DFT results

PET-OMat-S (machine-learned potential) gives LaMnP2 (space group R-3m) (remark: without LO-TO splitting) a maximum zone-center phonon frequency (no LO-TO splitting) of 340 cm⁻¹. PET-OMat-S (machine-learned potential) gives BaTaP2 (space group R-3m) (remark: without LO-TO splitting) a maximum zone-center phonon frequency (no LO-TO splitting) of 340 cm⁻¹. PET-MAD-S 1.6 (machine-learned potential) gives CdSnGePAs (space group P1) (remark: without LO-TO splitting) a maximum zone-center phonon frequency (no LO-TO splitting) of 329 cm⁻¹. SevenNet-l3i5 (machine-learned potential) gives ZrFeS2 (space group Pmma) (remark: not the ground state; without LO-TO splitting) a maximum zone-center phonon frequency (no LO-TO splitting) of 316 cm⁻¹. SOGGA11 gives InAl3NSb3 (space group Pmm2) (remark: without LO-TO splitting) a maximum zone-center phonon frequency (no LO-TO splitting) of 397 cm⁻¹. MACE-MPA-0 (machine-learned potential) gives Y6Co4AgAu (space group I4/mmm) (remark: without LO-TO splitting) a maximum zone-center phonon frequency (no LO-TO splitting) of 168 cm⁻¹. MACE-MPA-0 (machine-learned potential) predicts that Tl2CdGeS4 (space group I-42m) (remark: without LO-TO splitting) has a maximum zone-center phonon frequency (no LO-TO splitting) of 352 cm⁻¹. PET-OMat-S (machine-learned potential) gives Mg4PtRh (space group Cmmm) (remark: without LO-TO splitting) a maximum zone-center phonon frequency (no LO-TO splitting) of 315 cm⁻¹. PBEsol predicts that Ag6CdIn (space group P4/mmm) (remark: without LO-TO splitting) has a maximum zone-center phonon frequency (no LO-TO splitting) of 161 cm⁻¹. PET-MAD-S 1.6 (machine-learned potential) predicts that ScAl6GaAs8 (space group P3m1) (remark: without LO-TO splitting) has a maximum zone-center phonon frequency (no LO-TO splitting) of 388 cm⁻¹. SevenNet-l3i5 (machine-learned potential) gives Co2Fe3Ni2 (space group R3m) (remark: without LO-TO splitting) a maximum zone-center phonon frequency (no LO-TO splitting) of 383 cm⁻¹. PBEsol gives ThSnSe3 (space group P21/m) (remark: without LO-TO splitting) a maximum zone-center phonon frequency (no LO-TO splitting) of 191 cm⁻¹. PET-OMat-S (machine-learned potential) predicts that YNi2Ga (space group P63/mmc) (remark: without LO-TO splitting) has a maximum zone-center phonon frequency (no LO-TO splitting) of 239 cm⁻¹. PBEsol predicts that Na4UO5 (space group I4/m) (uniaxially strained by +0.75% along [001]) (remark: without LO-TO splitting) has a maximum zone-center phonon frequency (no LO-TO splitting) of 670 cm⁻¹. PET-OMat-S (machine-learned potential) predicts that Ga5NP4 (space group Imm2) (remark: without LO-TO splitting) has a maximum zone-center phonon frequency (no LO-TO splitting) of 544 cm⁻¹. SevenNet-l3i5 (machine-learned potential) gives BaFe2Ga5 (space group Immm) (remark: doubtful: it relaxed to a cell whose proportions differ from the given one's by over 8%; without LO-TO splitting) a maximum zone-center phonon frequency (no LO-TO splitting) of 308 cm⁻¹. HSE06 gives YSn3N4 (space group P63/mmc) (remark: without LO-TO splitting) a maximum zone-center phonon frequency (no LO-TO splitting) of 635 cm⁻¹. PET-OMat-S (machine-learned potential) predicts that In2Y2B3N7 (space group Imm2) (remark: without LO-TO splitting) has a maximum zone-center phonon frequency (no LO-TO splitting) of 905 cm⁻¹. PET-MAD-S 1.6 (machine-learned potential) gives MgZrN2 (space group P3m1) (remark: without LO-TO splitting) a maximum zone-center phonon frequency (no LO-TO splitting) of 661 cm⁻¹. PBEsol predicts that Fr4CuBr3 (space group Cmmm) (remark: without LO-TO splitting) has a maximum zone-center phonon frequency (no LO-TO splitting) of 79 cm⁻¹. SG4 predicts that LaGa2 (space group P6/mmm) (uniaxially strained by +1% along [1-100]) (remark: without LO-TO splitting) has a maximum zone-center phonon frequency (no LO-TO splitting) of 246 cm⁻¹. PET-OMat-S (machine-learned potential) predicts that Al3CoNi (space group P3m1) (remark: without LO-TO splitting) has a maximum zone-center phonon frequency (no LO-TO splitting) of 373 cm⁻¹. PET-OMat-S (machine-learned potential) predicts that Al5HfN6 (space group C2/m) (remark: without LO-TO splitting) has a maximum zone-center phonon frequency (no LO-TO splitting) of 734 cm⁻¹. MACE-MPA-0 (machine-learned potential) predicts that MoRh3Al2 (space group P4/mmm) (remark: without LO-TO splitting) has a maximum zone-center phonon frequency (no LO-TO splitting) of 352 cm⁻¹. r²SCAN predicts that Ta3Hg (space group Pm-3n) (remark: without LO-TO splitting) has a maximum zone-center phonon frequency (no LO-TO splitting) of 208 cm⁻¹. PET-OMat-S (machine-learned potential) gives LaCuZnGe2 (space group I-4m2) (remark: without LO-TO splitting) a maximum zone-center phonon frequency (no LO-TO splitting) of 226 cm⁻¹. SevenNet-0 (machine-learned potential) predicts that NiGeO3 (space group R-3) (remark: without LO-TO splitting) has a maximum zone-center phonon frequency (no LO-TO splitting) of 632 cm⁻¹. PET-OMat-S (machine-learned potential) gives MnCo4Al2Ga (space group Pmmm) (remark: without LO-TO splitting) a maximum zone-center phonon frequency (no LO-TO splitting) of 353 cm⁻¹. PBEsol gives KMn2H7 (space group Cmmm) (remark: without LO-TO splitting) a maximum zone-center phonon frequency (no LO-TO splitting) of 1568 cm⁻¹. MACE-MPA-0 (machine-learned potential) predicts that Ti6In2O (space group P-3m1) (P-3m1 symmetry prior to optimization) (remark: without LO-TO splitting) has a maximum zone-center phonon frequency (no LO-TO splitting) of 441 cm⁻¹. SevenNet-l3i5 (machine-learned potential) gives K2Li2RhO4 (space group C2/m) (remark: without LO-TO splitting) a maximum zone-center phonon frequency (no LO-TO splitting) of 660 cm⁻¹. PET-OMat-S (machine-learned potential) gives Cu4In3Sb (space group Cmmm) (remark: without LO-TO splitting) a maximum zone-center phonon frequency (no LO-TO splitting) of 188 cm⁻¹.